Calculated properties

| Formula | System | Functional | Remark | Result |
|---|---|---|---|---|
| clean Cu(111) surface after addition of 4.6 S/nm² | recoil ejection of S from the surface, 4.938 eV primary knock-on atom S in the topmost position, 3 S–Cu bonds to the slab, directed along the normal toward vacuum, 0.66 nm² cell, 0 K, one simulation | r2SCAN molecular dynamics | - | increase in potential energy at t = 9.9 fs 1.08 eV; increase in potential energy at t = 22.65 fs 2.80 eV; increase in potential energy at t = 41.25 fs 3.81 eV; increase in potential energy at t = 66.42 fs 4.32 eV; increase in potential energy at t = 108.89 fs 4.53 eV |
| fluorinated monoclinic HfO2(-111), with 18.3 F per nm², then modified (O replaced by 2 F: 2.3 per nm²) | recoil ejection of HfF4 from the surface, whole HfF4 group kicked away from the surface along its normal, ligands shared with neighbours included, 3 Hf-F and 2 F-Hf surface bonds, Hf 1.52 Å below the topmost atom, 1.31 nm² slab cell at 0 K, single trajectory, 10.42 eV recoil | r2SCAN molecular dynamics | may be off, as the trajectory didn't conserve energy well | increase in potential energy at t = 20.04 fs 1.51 eV; increase in potential energy at t = 41.04 fs 3.18 eV; increase in potential energy at t = 65.04 fs 4.46 eV; increase in potential energy at t = 98.04 fs 6.27 eV; increase in potential energy at t = 142.74 fs 5.83 eV; increase in potential energy at t = 211.75 fs 6.18 eV |
| bare NiSi(010), in the setting Pnma, whose b is the shortest axis | recoil ejection of Si from the surface, kick along the outward normal to the Si atom, which has 4 Si-Ni and 1 Si-Si bonds to the surface and lies 0.01 Å below the highest atom, 1.13 nm² cell at 0 K, one trajectory after a recoil of 7.208 eV | r2SCAN molecular dynamics | - | increase in potential energy at t = 7.75 fs 0.49 eV; increase in potential energy at t = 15.96 fs 1.50 eV; increase in potential energy at t = 23.47 fs 2.52 eV; increase in potential energy at t = 33.77 fs 3.68 eV; increase in potential energy at t = 45.98 fs 4.55 eV; increase in potential energy at t = 60.39 fs 5.12 eV |
| initially bare Si(100), with buckled dimers (p(2×2)), after adding 10.2 Cl per nm² | one impact of a neutral 5 eV H atom, incident along the normal, aimed at a point 0.1 Å from the highest Si atom, on a line that passes 1.85 Å from Cl 1.0 Å above the top and 0.10 Å from Si at the top, slab at 0 K, depths below the host's highest atom, negative above it | r2SCAN molecular dynamics | one trajectory, not a mean | increase in potential energy at t = 13.1 fs 0.59 eV; increase in potential energy at t = 15.3 fs 0.22 eV; increase in potential energy at t = 17.5 fs 0.18 eV; increase in potential energy at t = 58.5 fs 0.37 eV |
| clean Al(111) surface after addition of 1.2 F/nm² | recoil ejection of F from the surface, PKA: outermost F with 1 F–Al bond to the surface, E_PKA = 6.61 eV, direction: outward normal, cell: 0.83 nm², temperature: 0 K, one trajectory | r2SCAN molecular dynamics | the fragment may still share charge with the slab where its flight was stopped | increase in potential energy at t = 6.83 fs 1.32 eV; increase in potential energy at t = 14.77 fs 2.67 eV; increase in potential energy at t = 22.49 fs 3.44 eV; increase in potential energy at t = 33.21 fs 4.06 eV; increase in potential energy at t = 45.52 fs 4.45 eV; increase in potential energy at t = 56.68 fs 4.71 eV |
| MoS2 monolayer with 2.9 added F atoms/nm² | recoil ejection of F from the surface, PKA: outermost F with 1 F–Mo bond to the surface, E_PKA = 5.591 eV, direction: outward normal, cell: 1.40 nm², temperature: 0 K, one trajectory | r2SCAN molecular dynamics | - | increase in potential energy at t = 7.44 fs 1.27 eV; increase in potential energy at t = 16.35 fs 2.76 eV; increase in potential energy at t = 27.52 fs 3.67 eV; increase in potential energy at t = 41.04 fs 4.01 eV; increase in potential energy at t = 56.3 fs 4.06 eV |
| uncovered TiN(100) substrate | one impact of a neutral 25 eV Kr atom, normal incidence, on a line 1.08 Å from N at the top and 1.12 Å from Ti 0.2 Å below the top, slab at 0 K, depth measured down from the highest host atom, negative above it | r2SCAN molecular dynamics | one trajectory, not a mean | increase in potential energy at t = 1.3 fs -0.04 eV; increase in potential energy at t = 9.8 fs -0.05 eV; increase in potential energy at t = 18.4 fs 0.15 eV; increase in potential energy at t = 27.1 fs 1.58 eV; increase in potential energy at t = 36.4 fs 7.17 eV; increase in potential energy at t = 43.3 fs 12.11 eV |
| (100) germanium substrate, originally bare with buckled dimers in a p(2×2) pattern, that has taken up 1.6 × 10¹⁴ HCl/cm² | recoil ejection of H from the surface, individual trajectory of hydrogen recoiling perpendicularly outward from 0.51 Å below the slab's highest atom, initial kinetic energy 3.286 eV, 1 H–Ge bond to the surface, 0 K, 1.28 nm² cell | r2SCAN molecular dynamics | - | increase in potential energy at t = 2.28 fs 1.04 eV; increase in potential energy at t = 5.34 fs 2.32 eV; increase in potential energy at t = 10 fs 2.82 eV; increase in potential energy at t = 16.69 fs 3.02 eV |